Simulation summary

Rh$_2$Si (Pnma), Rh excess of 0.2 at.% | PBEsol + transition-state theory with r²SCAN vibrations (remark: the same calculation in r2SCAN missed its lab check on diffusion in compounds; a lower path may exist) | activation energy for net-transport (non-tracer) diffusion of whole formula units along the b axis at 300 °C 3.20 eV | lg(D$_{∥b}$/(cm²/s)) for net, non-tracer transport of complete formula units, T = 100 °C -47.1 | lg(D$_{∥b}$/(cm²/s)) for net, non-tracer transport of complete formula units, T = 300 °C -32.2 | lg(D$_{∥b}$/(cm²/s)) for net, non-tracer transport of complete formula units, T = 400 °C -27.9